Crystal; Space group; Case; experiment; Theory; Result
CdSiTe2; P-6m2; -; -; rev-vdW-DF2; "crystal density 5.043 g/cm³; mean nearest-neighbor separation 2.706 Å; lattice parameter a 4.791 Å; cell length c 13.11 Å; d_avg (Te site to first-shell neighbours) 2.742 Å"
CsCl-type AgLa; Pm-3m; +2% biaxial strain in the (001) plane; -; PBE; "crystal density 7.250 g/cm³; mean nearest-neighbor separation 3.326 Å; shortest La–neighbor distance in the first coordination shell 3.326 Å; longest La bond length in the first coordination shell 3.326 Å; out-of-plane strain ε⊥ for the (001) orientation -3.393 %"
V2TaSi3C6; P3m1; -; -; PBEsol; "crystal density 5.437 g/cm³; mean nearest-neighbor separation 1.917 Å; lattice parameter a 3.143 Å; cell length c 15.68 Å; average of the 4 shortest interatomic distances from the V site 1.931 Å"
Ge3As4; P63/m; -; -; PBE; "crystal density 4.420 g/cm³; mean nearest-neighbor separation 2.506 Å; lattice parameter a 10.47 Å; cell length c 4.095 Å; average of the 3 shortest interatomic distances from the As site 2.518 Å"
ZnTe; P6422; -; ZnTe (cubic, F-43m): density = 5.636 g/cm³ (single crystal, 298 K); PBE; "crystal density 6.068 g/cm³; mean nearest-neighbor separation 2.707 Å; lattice parameter a 4.336 Å; cell length c 9.731 Å; shortest Zn–X distance (X any atom) 2.707 Å"
Cd3ZnS4; P3m1; -; -; PBE; "crystal density 4.479 g/cm³; mean nearest-neighbor separation 2.487 Å; lattice parameter a 4.104 Å; cell length c 13.49 Å; average of the 4 shortest interatomic distances from the S site 2.521 Å"
ordered MgS0.2Te0.8; R3m; -; -; r2SCAN; "crystal density 3.523 g/cm³; mean nearest-neighbor separation 2.684 Å; lattice parameter a 4.450 Å; cell length c 54.76 Å; average of the 4 shortest interatomic distances from the Mg site 2.733 Å"
IrMo2; Fm-3m; -; -; PBEsol; "crystal density 12.03 g/cm³; mean nearest-neighbor separation 2.583 Å; lattice parameter a 5.964 Å; average of the 8 shortest interatomic distances from the Ir site 2.583 Å"